| compound | system | method | Wiberg bond index of the In–N bond to the leaving group | IAO charge on the central In atom [e] | leaving N atom charge (IAO) [e] |
|---|---|---|---|---|---|
| saddle point for cleavage of the In-N bond of the InCl₂(H₂O)-NHIn(OH)₂(H₂O) model cluster of InN by H2O, in aqueous solution | 3 further explicit waters, in pure water, hydrolysis; at this point: In-N breaks and 2 H transfers | ωB97M-V/SMD//B3LYP-D4 | 0.12 | 1.31 | -1.02 |